DFT results

InGaZnO₄ in the amorphous state, O atom (bonded to 2 In, 1 Ga and 1 Zn; 3.63 Å from the defect) at an O vacancy (charge +2; the missing O was bonded to 3 In and 1 Zn; nearest metals In at 2.1 Å, Zn at 2.2 Å, In at 2.4 Å, In at 2.9 Å and Ga at 3.0 Å) by LAK on r²SCAN geometries (remark: such values missed their lab check; a learned potential made the glass) -> ¹⁷O QCC (C_Q) 1.78 MHz